Crystal & Case & Method & Remark & Result \\
\hline
amorphous indium gallium zinc oxide with an atomic ratio of In:Ga:Zn = 1:1:2 & 9 non-hydroxyl O atoms (those within 4 Å of the defect) at interstitial H (charge -1; as a hydroxyl; nearest metals Zn at 2.5 Å, Zn at 2.6 Å, Ga at 2.9 Å, In at 3.4 Å and Ga at 3.5 Å) & r2SCAN & not checked against measurements; a learned potential made the glass; metals trap two of the electrons, and in HSE06 such forms are almost never as stable as charge +1; without the cell's charged background, about 0.2 eV higher per unit of positive charge & initial-state contribution to the mean oxygen 1s binding-energy shift from the same atoms in the absence of the defect 0.01 eV \\
BH$_2$Cl(a) → BH$_2$(a) + Cl(a) on the Mo(111) facet & - & harmonic transition-state theory on rev-vdW-DF2 & this method missed its lab check on barriers & lg(k$_{fwd}$/s⁻¹) at 200 °C 12.7; lg(k$_{fwd}$/s⁻¹) at 300 °C 12.8; lg(k$_{fwd}$/s⁻¹) at 400 °C 12.8; log10 k$_b$ (s⁻¹ per site, unit coverages) at 300 °C 2.2; log10 of the reactive sticking coefficient at 300 °C 0.0 \\
the gas-phase dissociation GaClBr⁺ → GaBr⁺ + Cl & - & ωB97M-V//ωB97X-D3(BJ) & not checked against measurements & D(0 K) 3.66 eV \\
gas-phase dissociative electron attachment e⁻ + RuMe3 → RuMe2⁻ + CH3 & - & ωB97M-V//ωB97X-D3(BJ) & not checked against measurements; a ground state's spin is unsure & thermodynamic threshold energy at 0 K 1.36 eV \\